First-principles data

Within GGA-PBEsol, As substituting for Si in YAu2Si2 (I4/mmm) (1 in 10) is found to have a DOS within ~0.4 eV of EF of 0.251 states/eV per atom. Within r²SCAN, a neutral Sc-site vacancy (site 2 of 3) in InSc6YN8 (#123) (32-atom cell, from the pure elements) is found to have an energy of formation of 10.0 eV. Within HSE, Sr4NiPt11Ga16 (I4mm) is found to have a DOS within ~0.4 eV of EF of 0.328 states/eV per atom. Within r²SCAN, Ru2Sc3Mg (#123) is found to have a calculated bandgap energy of 0.0 eV. The (1 1 0) face of lithium iodide (#225) (10.5 Å film) was studied in r²SCAN, where its ionization energy equals 6.0 eV. Measurements on LiI (Fm-3m) find an ionisation energy of 7.3 eV (photoemission threshold). Ti5SiCN3 (#44) was studied in r²SCAN, where its DOS within ~0.4 eV of EF equals 0.423 states/eV per atom and its highest Gamma-point phonon wavenumber of the calculated cell equals 644.0 cm⁻¹. The (101) surface of Sc4HfNi5 (P4/mmm) (9.2 Å film) was studied in SOGGA (remark: doubtful: it includes the strain energy of another functional's geometry), where its surface energy equals 2.1 J m-2. Within GGA-PBEsol, Al5As3PSb (#8) (remark: doubtful) is found to have a CBM effective mass of 0.32 m_e. Within HSE, the (100) surface of YRh2B2C (I4/mmm) (9.4 Å film) is found to have a DOS within ~0.2 eV of EF of 0.199 states/eV per atom. Within OFR2, a neutral N vacancy (site 5 of 5) in In2B3N5 (Cm) (30-atom cell) is found to have a calculated E_LUMO − E_HOMO of 0.035 eV. S substituting for P (next to 1 Al and 3 Ga) in Ga2Al3N3P2 (R3m) (1 in 8) was studied in GGA-PBEsol, where its DOS within ~0.4 eV of EF equals 0.104 states/eV per atom. Within PET-OMat-S (machine-learned potential), W3V3Ge2 (#155) is found to have a Voigt–Reuss–Hill shear modulus of 109.5 GPa, a Young's modulus (Voigt–Reuss–Hill average) of 281.1 GPa, a stiffness matrix element C11 of 357.5 GPa, a stiffness matrix element C12 of 141.1 GPa, a stiffness matrix element C13 of 149.6 GPa and a stiffness matrix element C33 of 349.2 GPa.